Calculated properties

When the band of the Si-N stretch of NH2 bonded to Hf and Si (mixed with the motion of the slab's own bonds; one mode per cell) at the reacting site after the step N-H* + Hf(NEtMe)4 → N-Hf(NEtMe)3* + HNEtMe on α-cristobalite SiO2(101) with 4.9 NH2 per nm² (1.6 nm² cell) is calculated with PBEsol (remark: one of several forms of this termination; the product may have lower forms), the mean bond distance of the stretching bonds is 1.760 angstrom.

When the band of the O-H stretch of OH bonded to two Al (the highest in wavenumber of 3 such; one mode per cell) on amorphous Al2O3 with a surface OH density of 7.2 nm⁻² (1.1 nm² cell) is calculated with rev-vdW-DF2 (remark: one small patch, and a learned potential made the glass), the mean bond distance of the stretching bonds is 0.968 angstrom.

When the band of the C-H stretch of CH3 bonded to N (the higher in wavenumber of 2 such; 2 modes per cell) at the reacting site before the step NMe2* + H* → HNMe2 (earlier: HNMe2 dissociates at a bond to H) on bare Ru(0001) (1.0 nm² cell) is calculated with PBEsol, the mean bond distance of the stretching bonds is 1.109 angstrom.

We ran PBEsol on the band of the N-H stretch of weakly hydrogen-bonded NH bonded to two Si (mixed with the antisymmetric N-H stretch of NH2 bonded to Hf and Si; one mode per cell) at the reacting site after the step N-H* + Hf(NMe2)4 → N-Hf(NMe2)3* + HNMe2 on β-Si3N4(0001) covered with NH2 (6.0 nm⁻²) and NH (6.0 nm⁻²) (1.5 nm² cell) (remark: the product may have lower forms) and found that its mean bond distance of the stretching bonds is 1.024 angstrom.

We ran PBEsol on the band of the symmetric Hf-Cl stretch of Cl bonded to Hf (one mode per cell) at the reacting site after the step Ge-H* + HfCl4 → Ge-HfCl3* + HCl on Ge(100)-(2×1), with one H on each dimer atom (1.3 nm² cell) (remark: the product may have lower forms) and found that its mean bond distance of the stretching bonds is 2.299 angstrom.

When the band of the Mo-O stretch of O bonded to Hf and Mo (the lower in wavenumber of 2 such; one mode per cell) at the reacting site after the step MoO2Cl2 → MoO2Cl* + Cl* on bare monoclinic HfO2(-111) (1.3 nm² cell) is calculated with r2SCAN+rVV10 (remark: the product may have lower forms), the mean bond distance of the stretching bonds is 1.759 angstrom and the longitudinal Cartesian force constant between the bonded atoms is 33.1 eV/Å².

We ran r2SCAN+rVV10 on the band of the Si-H stretch of SiH bonded to Ge and two Si (one mode per cell) at the reacting site before the step GeH3* → GeH* + H2(g) (at two bonded surface atoms (Ge-GeH3 and Ge-H)) on Si(110) slab with H atoms on the remaining surface sites (1.3 nm² cell) and found that its mean bond distance of the stretching bonds is 1.494 angstrom and its longitudinal Cartesian force constant between the bonded atoms is 15.9 eV/Å².

When the band of the Mo-O stretch of O bonded to Mo (mixed with the bend of NH bonded to Al and Mo; the higher in wavenumber of 2 such; one mode per cell) at the reacting site after the step N-H* + MoO2Cl2 → N-MoO2Cl* + HCl on AlN(10-10) surface with each top-layer Al capped by one NH2 and each top-layer N by one H (0.9 nm² cell) is calculated with r2SCAN+rVV10 (remark: the product may have lower forms), the mean bond distance of the stretching bonds is 1.694 angstrom, the longitudinal Cartesian force constant between the bonded atoms is 47.7 eV/Å² and the participation of the named motion in the band is 62 %.